Calculated properties

compound & symmetry & theory & mixing energy relative to In2AlGaO6 and Sc2AlGaO6 in the R3 structure [meV/atom] \\
\hline
ScInAlGaO6 & R3 & rSCAN & 5.940 \\